Calculations on a single Se interstitial in the interior of a freestanding, 4% biaxially tensile-strained 2H-WSe2 monolayer with r²SCAN+rVV10 (remark: such values missed their lab check) yield an ε(2+/+) − E_v of -0.50 eV, an E_c − ε(2+/+) of 1.62 eV and an absolute (+2/+1) transition level (vacuum level = 0) of -5.90 eV.

With DFT (r2SCAN), we obtain for the H(i)–N(i) center in baddeleyite-type HfO2 (net spin 1 μB at charge +1 and 0 μB at charge 0, in a metastable form at charge +1) (remark: one charge is never the lowest (negative U); this method missed its lab check) an ε(+/0) − E_v of 0.69 eV and an E_c − ε(+/0) of 3.90 eV.

With hybrid DFT (HSE06), we obtain for B on Si's site next to B on Si's site in 4H-SiC (P63mc) (in its lowest form at each charge) (remark: the pair may not be bound; not checked against measurements) an ε(-/2-) − E_v of 1.14 eV, a pressure coefficient of the energy separation from the VBM up to the (-1/-2) level of -11 meV/GPa and a ∂(E_CBM − ε(-1/-2))/∂P of 14 meV/GPa.

Calculations on Ti on Mo's site beside a vacancy of Te in free-standing monolayer 2H-MoTe2 with r²SCAN+rVV10 (remark: such values missed their lab check) yield an ε(-/2-) − E_v of 1.19 eV, an E_c − ε(-/2-) of -0.02 eV and an absolute (-1/-2) transition level (vacuum level = 0) of -3.89 eV.

With DFT (r2SCAN), we obtain for Pb(Si) in α-quartz SiO2 (#154) (net spin 0 μB at charge 0 and 1 μB at charge -1) (remark: this method missed its lab check) an ε(0/-) − E_v of 3.71 eV and an E_c − ε(0/-) of 2.90 eV.

With hybrid DFT (HSE06), we obtain for C on Si's site next to In on Si's site in diamond cubic Si (Fd-3m) (in its lowest form at each charge) an ε(0/-) − E_v of 0.09 eV, a pressure coefficient of the energy separation from the VBM up to the (0/-1) level of -4 meV/GPa and a ∂(E_CBM − ε(0/-1))/∂P of -14 meV/GPa.

With dielectric-dependent range-separated hybrid r²SCAN, we obtain for Ni adatom on a freestanding GaS monolayer (remark: the defect holds the carrier little better than the perfect sheet does; such values missed their lab check) an ε(2+/+) − E_v of -0.10 eV, an E_c − ε(2+/+) of 4.39 eV and an absolute (+2/+1) transition level (vacuum level = 0) of -7.43 eV.

Calculations on S(O) in MgO (net spin 0 μB at charge +2 and 1 μB at charge +1) with DFT (r2SCAN) (remark: the spin is unsure; one charge would lose its carrier to a band; this method missed its lab check) yield an ε(2+/+) − E_v of -0.72 eV and an E_c − ε(2+/+) of 6.41 eV.